Simulation summary

With DFT (r2SCAN), we obtain for Gd3ONS2 in C2/m, #12 a nearest neighbours (Gd–N) of 2.17 Å, a nearest neighbours (Gd–O) of 2.28 Å and a nearest neighbours (Gd–S) of 2.78 Å. With DFT (r2SCAN), we obtain for SrFePtO6 in P312, #149 a hole mass (in the ab plane) of 4.2 m_e and a hole mass (along c) of 20 m_e. Calculations on CeGdCu2O2Se2 in P4mm, #99 with DFT (r2SCAN) yield a quadrupole coupling size (Cu) of 2.62 MHz, a highest NQR line (Cu) of 1.31 MHz, a field gradient Vzz (O) of -1.06 ×10²¹ V/m², a field gradient's asymmetry (O) of 0.32, a quadrupole coupling size (O) of 0.654 MHz and a highest NQR line (O) of 0.192 MHz. With DFT (r2SCAN), we obtain for Pd3Ag2Au4 in C2/m, #12 a reflectance (450 nm) of 51 %, a reflectance (550 nm) of 56 %, a reflectance (633 nm) of 60 % and a reflectance (650 nm) of 61 %. With DFT (r2SCAN), we obtain for NaPr2(SO4)2F3 in C2/c, #15 a mean Bader basin volume (Na) of 8.7 Å³, a mean Bader basin volume (Pr) of 15.9 Å³, a mean Bader basin volume (S) of 3.4 Å³, a mean Bader basin volume (O) of 14.4 Å³ and a mean Bader basin volume (F) of 12.9 Å³. Calculations on C16H12N6Pd in P21/c with r²SCAN+rVV10 yield a distance to the next valence band of 0.00 eV. With DFT (r2SCAN), we obtain for LiMgPdSn in F-43m a mean Bader charge (Li) of 0.85 e, a mean Bader charge (Mg) of 1.56 e, a mean Bader charge (Pd) of -1.70 e and a mean Bader charge (Sn) of -0.71 e. With DFT (r2SCAN), we obtain for Sc3GaO6 in R-3, #148 an electrons per atom (filled shells, Sc 3d) of 1.2, a band centre from the valence band top (filled shells, Sc 3d) of -2.17 eV, an electrons per atom (filled shells, Ga 4s) of 0.5, a band centre from the valence band top (filled shells, Ga 4s) of -5.28 eV, an electrons per atom (filled shells, Ga 4p) of 0.7 and a band centre from the valence band top (filled shells, Ga 4p) of -3.33 eV.